Computed values

At the r²SCAN level, an O atom (bonded to 4 Zn; 3.22 Å from the defect) at an O vacancy (charge +2; the missing O was bonded to 2 Ga and 1 Zn; nearest metals Ga at 1.8 Å, Zn at 2.0 Å, Ga at 2.7 Å, Zn at 3.0 Å and Zn at 3.5 Å) in amorphous InGaZnO_x (In/Ga/Zn molar ratio 1/3/6) (remark: such values missed their lab check; a learned potential made the glass; includes a lasting rearrangement of the glass) shows a quadrupole coupling C_Q of ¹⁷O of 1.57 MHz and a field-gradient asymmetry η of 0.62.
According to DD-PBE0, Cl on O's site in amorphous InGaZnO4 of low density (5.53 g/cm³) (at an O site originally bonded to Zn at 2.07 Å, In at 2.09 Å, In at 2.15 Å, Zn at 2.17 Å) (remark: a learned potential made the glass; not checked against measurements; one site in one model) has a transition level below conduction band (+1/-1) of -0.01 eV.
According to rev-vdW-DF2, SiH3SiH2 adsorbed on Rh(211) (remark: some starts fell apart, so it may be short-lived) has a shortest bond from adsorbate Si to surface Rh of 2.31 Å, a shortest bond from adsorbate H to surface Rh of 1.65 Å, a longest Si-H bond length within the adsorbate of 1.89 Å and a Si-Si bond length within the adsorbate of 2.34 Å.
At the ωB97M-V/SMD//B3LYP-D4 with no outer waters level, the triply charged cation [Au(C3H4N2)(H2O)3]³⁺ in water (square planar, singlet, ligand bound by 1 ring N, protonated at ring N; ligand, in any protonation state: pyrazole) shows a Wiberg bond order from Au to the ligand's ring N of 0.53, a lowest Wiberg bond order from Au to water of 0.33 and a highest Wiberg bond order from Au to water of 0.41.
According to PBEsol + Landauer transport, W at the symmetric tilt GB in hcp Ru with boundary plane (11-24) and tilt axis [1-100] (substitutional (Ru replaced), solute loading 1.55 atoms per nm²) (remark: the same calculation in r2SCAN missed its lab check on pure metals' clean boundaries; may not be converged) has a specific resistance added to the clean boundary's of -0.004 fΩ m², a specific resistance of 0.737 fΩ m², a mean electron reflection probability of 56.4 % and a Landauer conductance per area of 0.7648 ×10¹⁵ S/m².
At the rev-vdW-DF2//r2SCAN+rVV10 level, H2O adsorbed on a full inhibitor layer of methoxytrimethylsilane (bound by SiMe3(OMe) + H* → SiC3H9* + CH4O; 2.5 per nm²) on a-HfO2 with a surface OH coverage of 6.7 per nm² (1.19 nm² supercell) (remark: r2SCAN+rVV10 missed its lab check on layers' densities and losses; one patch of a glass that a learned potential made) shows a molecular adsorption energy (negative if bound) of -0.85 eV.
At the ωB97M-V//ωB97X-D3(BJ) level, the gas-phase dissociation RuH → Ru + H (remark: not checked against measurements; an atom's spin-orbit lowering may be too small) shows a bond dissociation energy at 0 K of 2.74 eV.
According to r2SCAN+rVV10, the reaction Zr* + 4 F* + 2 Hhfac(g) → Zr vacancy + ZrF2(hfac)2(g) + 2 HF(g) at a top Zr atom (originally bonded to 6 F) on β-ZrF4 (100) surface (1.54 nm² surface cell) (remark: this method missed its lab check on which materials etch) has an overall reaction energy per atom removed of 3.03 eV.
According to B2GP-PLYP-D3(BJ)//ωB97X-D3(BJ), the reaction BaF2(g) + e⁻ → BaF(g) + F⁻(g) (remark: not checked against measurements) has a thermochemical threshold energy at 0 K of 2.60 eV.
At the ωB97M-V/SMD//B3LYP-D4 level, Si-N bond scission by aqueous H3PO4 in Si(NH2)2F-NHSiH3 (a model cluster for Si3N4) (1 further explicit water, etchant at 1 mol/L, associative path) (remark: this method missed its lab check; the change with temperature is unreliable; probably overstates the barrier, as another protonated group would leave first; ωB97M-V's Si-N barriers are far below those from measured etch rates) shows a Gibbs energy barrier at 80 °C (largest rise from the reactants or any minimum reached first) of 29.3 kJ/mol, a log10 of the Eyring rate per bond in s⁻¹ (80 °C, 1 mol/L of etchant) of 8.5, a Gibbs energy barrier at 160 °C (largest rise from the reactants or any minimum reached first) of 37.6 kJ/mol and a log10 of the Eyring rate per bond in s⁻¹ (160 °C, 1 mol/L of etchant) of 8.4.
According to r2SCAN+rVV10, an anatase TiO2 supercell of 8 formula units with 1 Ti replaced by Ba and 2 H added interstitially (most stable ordering identified (Cm), optimized at zero stress) (remark: not checked against measurements) has a mean bond length of Ti of 1.934 Å, a shortest bond of Ti of 1.795 Å, an effective coordination number of Ti of 5.6, a largest displacement of Ti from its ideal site of 0.36 Å, a mean bond length of Ba of 2.608 Å and a shortest bond of Ba of 2.561 Å.
At the PBEsol on HSE06 geometries level, Mg on Sn's site in rutile SnO2 in P42/mnm (charge 0, spin 1, about C2v symmetry, nucleus: Sn with 6 O at 2.01 to 2.08 Å, 4.68 Å from the atom with the most spin, mean of 2 alike) (remark: not a gapped ground state in this method; the isotropic part lacks core polarization) shows an isotropic ¹¹⁹Sn hyperfine coupling a of 20.5 MHz and an axial ¹¹⁹Sn hyperfine coupling b (A∥ = a + 2b) of 0.22 MHz.
At the PBE0-D3(BJ)//ωB97X-D3(BJ) level, the gas-phase dissociative ionization e⁻ + MoCp(allyl)(CO)2 → MoCp(CO)2 + allyl⁺ + 2 e⁻ (remark: not checked against measurements) shows a thermochemical threshold energy at 0 K of 11.54 eV.
At the harmonic transition-state theory on optB88-vdW//rev-vdW-DF2 level, MoO(OH)(ads) → MoO2(ads) + H(ads) on the Mo(321) surface (remark: the same calculation in rev-vdW-DF2 missed its lab check on barriers) shows a log10 of the forward rate constant in s⁻¹ (200 °C) of 9.6, a log10 of the forward rate constant in s⁻¹ (300 °C) of 10.2, a log10 of the forward rate constant in s⁻¹ (400 °C) of 10.6 and a log10 of the backward rate constant in s⁻¹ (300 °C, per site at unit coverages) of -2.4.
At the HISS level, rhodium at an interstitial site (Rh_i) in β-Si3N4 (M_tot = 2 μ_B at q = +1, M_tot = 1 μ_B at q = 0) (remark: such values missed their lab check) shows a vertical emission energy if radiative (electron capture at charge +1) of 1.97 eV, a vertical photoionization energy (electron release from charge 0) of 3.64 eV, a vertical emission energy if radiative (hole capture at charge 0) of 2.98 eV and a vertical photoionization energy (hole release from charge +1) of 4.66 eV.
At the LDA on r2SCAN+rVV10 geometries level, Pb dopant on the Hf site at the 180° (010) domain wall in orthorhombic Pca2_1 Hf0.5Zr0.5O2 (wall: locally Pbca with tetragonal pattern reversed and polar layers in register, cation order: alternating planes along c, charge: 0, defect position: (0, 0, 0) in nonpolar parent cell, wall area per defect: 53 Å²) (remark: not checked against measurements) shows a binding energy to the wall (positive if they attract) of 0.012 eV and a size of its energy difference between the two domains of 0.001 eV.
At the HSE level, the H-for-O substitutional defect in an m-HfO2(010) MIM capacitor (W(110) electrodes, excess O of 5.6 × 10¹⁴ atoms/cm²) (d = 1.8 Å from the electrode's outermost plane, interface 1, 2 Hf + 2 W coordination, 9.4×10¹³ cm^-2) (remark: one site in one model) shows a number of Bader electrons that the electrode gains from the defect of 0.78 and a Bader charge of the H atom of -0.59 e.
According to PBEsol ΔSCF on r2SCAN+rVV10 geometries, a surface Co atom (bonded to 9 Co, and to O of the adsorbate; 0.1 Å above the adsorbate-free surface's top heavy atom; one of 2 alike) beside intact adsorbed acetylacetone (enol) on clean Co(0001) (θ = 1.19 nm⁻²) (remark: its lab check passed, but had no case like this; about the mean of a spin-split line) has a core-level Co 2p3/2 binding-energy shift (relative to the substrate's own line) of -0.21 eV.
At the rev-vdW-DF2 level, an ordered monolayer of the phosphonic acid C12H27O3P (R-PO(OH)2 → RPO3H* + H*, R = dodecyl, H* on a surface anion) on bare m-ZrO2(-111) surface (remark: this kind of calculation missed its lab check; at one density or more, a proton has passed between the heads, so the equation gives their average form; at one density or more, protons moved, so the layer isn't quite the equation's product) shows a packing density with the lowest energy per molecule (out of 2.25 and 4.51) of 2.25 molecules/nm².
According to r2SCAN-D4//ωB97X-D3(BJ), the gas-phase dissociative electron attachment e⁻ + SeH(OiPr) → SeH + OiPr⁻ (remark: not checked against measurements) has a thermochemical threshold energy at 0 K of 0.38 eV.
At the HSE level, a fluorine–vacancy defect pair (FN–VGa) in wurtzite GaN in #186 (charge +2, spin 3/2, about Cs symmetry, nucleus: Ga with 4 N at 1.93 to 1.94 Å, 1.93 Å from the atom with the most spin) (remark: a state with opposed spins is lower; the ground state is unsure; the isotropic part lacks core polarization) shows an isotropic ⁶⁹Ga hyperfine coupling a of -35.6 MHz and an axial ⁶⁹Ga hyperfine coupling b (A∥ = a + 2b) of -0.30 MHz.
At the ωB97X-D3(BJ) level, gaseous InMe2(GeH3)⁺ (doublet, cation of: (germyl)dimethylindium) shows a zero-point energy of 2.561 eV.
According to HSE, tetragonal InCu2La2 in #127 (crystal structure from r2SCAN) has a mean Fermi velocity of 4.58 ×10⁵ m/s.
According to r²SCAN, an In atom (bonded to 4 O and 1 H; to 5 O without the defect; 1.79 Å from the defect) at an O vacancy holding one H (charge -1; as H on metal; the missing O was bonded to 2 In and 2 Zn; nearest metals Zn at 1.9 Å, In at 1.9 Å, Zn at 2.3 Å, In at 2.6 Å and Zn at 3.7 Å) in amorphous In-Ga-Zn oxide (In:Ga:Zn = 2:1:3) (remark: such values missed their lab check, which had only other elements; a learned potential made the glass; it may ionize in a larger cell; metals trap two of the electrons, and in HSE06 such forms are almost never as stable as charge +1) has a quadrupole coupling C_Q of ¹¹⁵In of -251 MHz and a field-gradient asymmetry η of 0.67.